Computed values

We ran r2SCAN+rVV10 on CsCu2SbCl6 (space group R-3) and found that its mh* (ab plane) is 12 m_e.
We ran r2SCAN on Y2Rh2Pd (space group P4/mbm) and found that its CIELAB lightness L* is 81, its redness (a*) is 1, its b* is -1 and its CIE 1976 a,b chroma is 1.
We ran r2SCAN on SrPtUO6 (space group P-31c) and found that its formation energy from the elements is -2.44 eV atom⁻¹.
We ran r2SCAN+U on FeCr3(PO4)6 (space group P1) and found that its calculated band gap is 0.00 eV.
When Ge3SbSe6 (space group P2_1/m) is calculated with r2SCAN+rVV10, the electronic density of states at the Fermi level N(EF) is 0.18 per eV per atom.
We ran r2SCAN on Ni2IrPd (space group P4/mmm) and found that its absolute value of eQV_zz/h at the palladium nucleus is 23.2 MHz and its Pd NQR frequency ν_NQR (highest line) is 6.97 MHz.
We ran r2SCAN on Ba2Pt (space group P42/mnm) and found that its ρλ along the worst axis is 57.6 ×10⁻¹⁶ Ω m².
When GdBiCr2O8 (space group Imm2) is calculated with r2SCAN+U shifted to the HSE06 gap, the calculated energy difference ΔE (absorption onset minus band gap) is 0.05 eV, the energy at which direct absorption first reaches 10 per micrometre is 2.01 eV, the α_dir(589 nm) is 16 per μm and the maximum theoretical PV efficiency for a 0.5-micrometer-thick absorber (direct absorption only) is 22.5 %.
When rubidium periodate (space group I4_1/a) is calculated with r2SCAN, the B0 is 23 GPa.
We ran r2SCAN+rVV10 on RbBa4Sb3O (space group I4/mcm) and found that its linear pressure coefficient of Eg is -27.5 meV/GPa, its calculated band gap volume deformation potential is 0.77 eV, its calculated logarithmic volume derivative of the minimum direct bandgap is 0.34 eV and its modulus of hydrostatic compression is 28.1 GPa.
When C15H6BrNO3 (space group P-1) is calculated with r2SCAN, the band gap Eg neglecting spin-orbit coupling (r2SCAN) is 1.58 eV.
When LiAc4CuO8 (space group Cmmm) is calculated with r2SCAN, the calculated direct gap Eg,dir with spin-orbit coupling included is 0.76 eV.
When Sr2CuCoN2 (space group Pmmm) is calculated with r2SCAN, the NN Co–N separation is 1.80 Å, the NN Cu–N separation is 1.88 Å and the NN Sr–N separation is 2.61 Å.
When double perovskite LiLa2SbO6 is calculated with r2SCAN, the Pugh's ductility index (B/G) is 1.70, the speed of longitudinal sound waves is 5.19 km s⁻¹, the vt is 2.98 km s⁻¹, the average speed of sound is 3.31 km s⁻¹, the Debye temperature (ΘD) is 421 K and the κL,min is 1.1 W/(m·K).
We ran r2SCAN+rVV10 on Ge5F12 (space group P2_1/c) and found that its B0 is 20 GPa.
When Cs3Cu2NpBr9 (space group C2/m) is calculated with r2SCAN+rVV10, the electronic density of states N(EF) with SO coupling is 0.30 per eV per atom.
We ran r2SCAN+U on MnNbVO6 (space group Pca2_1) and found that its saturation magnetisation μ_0M_s is 0.59 T.
We ran r2SCAN on Cu6ZnFe2Sn3S12 (space group I-4) and found that its separation of the two highest valence bands in the VBM spin channel is 0.00 eV.
When Rh2GaAl8 (space group C2/m) is calculated with r2SCAN, the aluminum 3p occupation number per atom is 2.0 and the DOS-weighted average of E − EF over occupied Al 3p states is -4.29 eV.
When Ta3Ru (space group Pm-3n) is calculated with r2SCAN, the average volume of tantalum atoms by Bader partitioning is 15.6 Å^3 and the average volume of ruthenium atoms by Bader partitioning is 20.9 Å^3.
When Sr2IrSnN (space group P4/mmm) is calculated with r2SCAN, the mean atomic volume is 24.0 Å^3/atom.
We ran r2SCAN on SrPd2F8 (space group C2/m) and found that its average Bader charge of Sr is 1.77 e, its average Bader charge of Pd is 1.62 e and its average Bader charge of F is -0.63 e.
When LaZrCo (space group P4/nmm) is calculated with r2SCAN, the La 5d PDOS at EF (states/eV/La atom) is 0.87, the La 4f PDOS at EF (states/eV/La atom) is 0.090, the Zr 4d PDOS at EF (states/eV/Zr atom) is 0.75 and the Co 3d PDOS at EF (states/eV/Co atom) is 0.51.
We ran r2SCAN on Ag3Au4Ga (space group Immm) and found that its CIELAB lightness L* is 90, its redness (a*) is 0.00, its b* is 15 and its CIE 1976 a,b chroma is 15.